* ZrHfCS (P-6m2): PBEsol formation energy -1.48 eV/atom
* GeSbTe3 (P21/m): rVV10 (remark: doubtful) density of states within about 0.2 eV of the Fermi level 0.651 states/eV per atom
* Al3GaAs3Sb (R3m): r2SCAN volume 24.4 Å³/atom
* VMo2TaS8 (Pmm2), +1.5% shear strain between [010] and [100]: LDA density of states within about 0.4 eV of the Fermi level 0.532 states/eV per atom